Computed values

thermal ALD of Pt on Pt(111) from Pt(CH3)2(cod), then N2O (doses: 10 Pa for 2 s then 100 Pa for 10 s, with 5 s purges, cod: 1,5-cyclooctadiene) was studied in a mean-field microkinetic model on optB88-vdW//rev-vdW-DF2 (worse than guessing on published processes) (remark: this model missed its lab check; the precursor already loosens a ligand as it lands; the model has no sink for the precursor's carbon, so any that stays limits growth; self-limited growth, with solid C favoured; not yet steady), where its net growth per cycle (GPC) of Pt at 200 °C equals 0.23 atoms/nm².